DFT results

According to r2SCAN+rVV10, from the optical spectrum, KSbTe (Cmme, No. 67) has a plasma frequency of the conduction electrons of 6.15 eV.
According to r2SCAN, from the optical spectrum, Al₂Pd₂Sr (I4/mmm, No. 139) has a plasma frequency of the conduction electrons of 5.93 eV.
According to r2SCAN+D4, from the optical spectrum, Ti₂Bi₂S₅ (P6̄m2, No. 187) has a plasma frequency of the conduction electrons of 3.97 eV.
At the r2SCAN, from the optical spectrum level, Ba2Ca2Hg (I4/mmm) shows a plasma frequency of the conduction electrons of 2.77 eV.
According to PBEsol, from the optical spectrum, Al₇Ti₂C (R3̄m, No. 166) (wavelength: 633, thickness: 10) has a plasma frequency of the conduction electrons of 6.26 eV.
At the r2SCAN+rVV10, from the optical spectrum level, Au₃Cs₂ (Immm, No. 71) shows a plasma frequency of the conduction electrons of 3.74 eV.
At the r2SCAN, from the optical spectrum level, Ga₄Ca (I4/mmm, No. 139) shows a plasma frequency of the conduction electrons of 5.07 eV.
According to PBEsol, from the optical spectrum, ScBC (P6̄m2, No. 187) (wavelength: 633, thickness: 10) has a plasma frequency of the conduction electrons of 4.16 eV.
According to r2SCAN, from the optical spectrum, In₂PdSr (Cmcm, No. 63) has a plasma frequency of the conduction electrons of 4.42 eV.
According to r2SCAN, from the optical spectrum, LiMgIn2 (P4/mmm) has a plasma frequency of the conduction electrons of 8.26 eV.
At the r2SCAN, from the optical spectrum level, LiNiIn2 (Fm-3m) shows a plasma frequency of the conduction electrons of 6.77 eV.
According to r2SCAN, from the optical spectrum, TaHfCN (P4/mmm, No. 123) has a plasma frequency of the conduction electrons of 8.08 eV.
At the r2SCAN, from the optical spectrum level, MgIrB (P6222) shows a plasma frequency of the conduction electrons of 1.93 eV.
At the r2SCAN, from the optical spectrum level, PdAgCd2 (Fm-3m) shows a plasma frequency of the conduction electrons of 8.79 eV.
According to r2SCAN, from the optical spectrum, ZrNiP8 (P-31c) has a plasma frequency of the conduction electrons of 3.65 eV.
At the r2SCAN+rVV10, from the optical spectrum level, Bi₂Pt₂Li₃ (R3m, No. 160) shows a plasma frequency of the conduction electrons of 5.88 eV.
At the r2SCAN+rVV10, from the optical spectrum level, BiPtTe (P213) shows a plasma frequency of the conduction electrons of 3.89 eV.
According to r2SCAN, from the optical spectrum, Al₃Cu₆Sr₂Ba (P3̄m1, No. 164) has a plasma frequency of the conduction electrons of 5.31 eV.
According to PBEsol, from the optical spectrum, CuPtBa₂P₂ (Pmm2, No. 25) (wavelength: 633, thickness: 10) has a plasma frequency of the conduction electrons of 3.13 eV.
At the r2SCAN, from the optical spectrum level, Al₇TiB₄ (P3̄m1, No. 164) shows a plasma frequency of the conduction electrons of 6.56 eV.
At the r2SCAN, from the optical spectrum level, ordered CaMg₀.₇₅Hg₀.₂₅ (Im3̄m, No. 229) shows a plasma frequency of the conduction electrons of 5.27 eV.
At the r2SCAN+rVV10, from the optical spectrum level, half-Heusler MgNiBi (F-43m) shows a plasma frequency of the conduction electrons of 5.74 eV.
According to r2SCAN, from the optical spectrum, ordered Na₀.₅Li₂.₅Sn (I4₁/amd, No. 141) has a plasma frequency of the conduction electrons of 5.11 eV.
At the r2SCAN, from the optical spectrum level, Bi₄PbHg₃Na₂ (P4/mmm, No. 123) shows a plasma frequency of the conduction electrons of 5.10 eV.
According to r2SCAN+rVV10, from the optical spectrum, Tl2ZnAlTe5 (Imm2) has a plasma frequency of the conduction electrons of 4.20 eV.
At the r2SCAN+rVV10, from the optical spectrum level, ThYSb₂Te₂ (P4mm, No. 99) shows a plasma frequency of the conduction electrons of 4.41 eV.
According to PBE, from the optical spectrum, CsMo3S3 (P63/m) (wavelength: 633, thickness: 10) has a plasma frequency of the conduction electrons of 1.67 eV.
At the r2SCAN, from the optical spectrum level, BaCuSn2 (Cmcm) shows a plasma frequency of the conduction electrons of 4.18 eV.
According to r2SCAN, from the optical spectrum, Ti₉Sr₇P₄O₁₆ (P4/mmm, No. 123) (wavelength: 555, thickness: 200) has a plasma frequency of the conduction electrons of 2.13 eV.
According to r2SCAN+rVV10, from the optical spectrum, BaTe₆ (P4/mmm, No. 123) has a plasma frequency of the conduction electrons of 7.45 eV.
At the r2SCAN+rVV10, from the optical spectrum level, CoTeSeBr₂ (Pm, No. 6) (wavelength: 1064, thickness: 10) shows a plasma frequency of the conduction electrons of 2.81 eV.
At the r2SCAN, from the optical spectrum level, NiTiSb (F4̄3m, No. 216) shows a plasma frequency of the conduction electrons of 2.38 eV.